cubic boron nitride, nearest-neighbor Mg_B–C_N pair, charge +1, spin 1/2, about C1 symmetry, nucleus: B with 4 N at 1.53 to 1.56 Å, 1.53 Å from the atom with the most spin, mean of 2 alike by DD-PBE0 on HSE06 geometries (remark: probably depends on the cell's size) => isotropic ¹¹B hyperfine coupling a -15.1 MHz, axial ¹¹B hyperfine coupling b (A∥ = a + 2b) 1.71 MHz, quadrupole coupling eQVzz/h of ¹¹B -0.30 MHz, net spin on the atom (in its Voronoi cell) -0.003 electrons